DFT results

| Formula | Space group | Case | Functional | Remark | Result |
|---|---|---|---|---|---|
| ZrSiO4 | I41/amd | Al on Si's site next to a vacancy of O, charge +2, spin 1/2, about C1 symmetry, nucleus: Al with 4 O at 1.69 to 1.85 Å, part of the defect, 2.83 Å from the atom with the most spin | DD-PBE0 on HSE06 geometries | - | quadrupole coupling eQVzz/h of ²⁷Al -18.8 MHz; net spin on the atom (in its Voronoi cell) -0.001 electrons |
| theta-aluminum(III) oxide | #12 | Mg$_{Al}$, charge 0, spin 1/2, on the Al site with 6 O at a mean 1.93 Å, about C1 symmetry, nucleus: Al with 6 O at 1.87 to 1.96 Å, 1.96 Å from the atom with the most spin | hybrid DFT (HSE06) | HSE06, which gave the structure, may spread the hole too far | quadrupole coupling eQVzz/h of ²⁷Al 4.62 MHz; field-gradient asymmetry η 0.31; net spin on the atom (in its Voronoi cell) -0.006 electrons; net s spin on the atom (in its PAW sphere) -0.002 electrons; net p spin on the atom (in its PAW sphere) -0.004 electrons; net d spin on the atom (in its PAW sphere) -0.002 electrons |
| wurtzite AlN | P63mc | C on N's site next to C on N's site, charge -1, spin 1/2, about Cs symmetry, nucleus: Al with 2 N at 1.89 Å and 2 C at 1.94 to 1.97 Å, 1.97 Å from the atom with the most spin | r2SCAN on HSE06 geometries | - | quadrupole coupling eQVzz/h of ²⁷Al -3.98 MHz; net spin on the atom (in its Voronoi cell) 0.036 electrons |
| m-zirconium(IV) oxide | - | (Ta$_{Zr}$–Al$_{Zr}$) defect complex, charge -1, spin 1/2, about C1 symmetry, nucleus: Al with 6 O at 1.86 to 2.12 Å, part of the defect, 3.77 Å from the atom with the most spin | DD-PBE0 on HSE06 geometries | - | quadrupole coupling eQVzz/h of ²⁷Al -3.13 MHz; net spin on the atom (in its Voronoi cell) 0.001 electrons |
| β-trisilicon tetranitride | - | (Hf$_{Si}$–Al$_{Si}$) defect complex, charge 0, spin 1/2, about Cs symmetry, nucleus: Al with 4 N at 1.79 to 1.86 Å, part of the defect, 1.86 Å from the atom with the most spin | r2SCAN on HSE06 geometries | - | quadrupole coupling eQVzz/h of ²⁷Al -8.52 MHz; net spin on the atom (in its Voronoi cell) -0.004 electrons |